Simulation summary

Calculations on Ag2AsFO3 [C2/c, No. 15] (-1.5% uniaxial deformation along [100]) with DFT-PBEsol (remark: doubtful: the gap is so narrow that the bands may be crossed or inverted) yield a calculated minimum direct band gap of 0.057 eV. With DFT-PBE, we obtain for GeN8Si4Sn [Pm, No. 6] a shortest Ge–neighbor distance in the first coordination shell of 1.870 Å and a longest Ge–neighbour distance in the first coordination sphere of 1.902 Å.